Crystal  Symmetry  System  Theory  Remark  Result
Sn8W8O33  P1  -  r²SCAN+U  the crystal is unstable  energy to give off O2 3.90 eV per molecule
Fe2 Mg1 O14 Sr6 W1  P4/n  -  r²SCAN+U  the crystal is unstable  energy to give off O2 1.14 eV per molecule
MnSn$_{3}$O$_{8}$ (manganese tin oxide)  P2$_{1}$/c  -  r²SCAN+rVV10  the crystal is unstable  energy to give off O2 2.32 eV per molecule
Ba1 Cu1 La1 O6 Ti1  P4/mmm  -  r²SCAN+U  the crystal is unstable  energy to give off O2 0.89 eV per molecule
Ca$_{5}$V$_{3}$O$_{13}$ (calcium vanadium oxide)  P6$_{3}$/m  species: O2, start: crystal  r²SCAN+U  the crystal is unstable  energy to give off O2 0.22 eV per molecule
KBa3Sr4Ir4Ta4O24  P-43m  species: O2  DFT-r2SCAN  -  energy to give off O2 2.97 eV per molecule; mass that the first step gives off as O2 1.2 %
LiCoV4O8  F-43m  species: O2  DFT-r2SCAN  -  energy to give off O2 5.25 eV per molecule; mass that the first step gives off as O2 2.8 %
CaCu$_{3}$Pt$_{4}$O$_{12}$ (calcium copper platinum oxide)  Im-3  -  DFT-r2SCAN  the crystal is unstable  energy to give off O2 -0.60 eV per molecule
Tl$_{2}$Ti$_{2}$O$_{7}$ (thallium titanium oxide)  Fd-3m  -  r²SCAN+U  the crystal is unstable  energy to give off O2 -1.37 eV per molecule
NaRuO4  I41/a  -  DFT-r2SCAN  the crystal is unstable  energy to give off O2 -0.07 eV per molecule